LaCoC2 [Amm2], Co-site Ru, sublattice concentration 1/8 by r²SCAN+rVV10 → substitution energy 0.42 eV
CdZnTe2 [P-4m2], neutral Cd-on-Te antisite (next to 4 Cd), 32-atom cell, from the pure elements by r2SCAN (remark: doubtful) → E_form 3.20 eV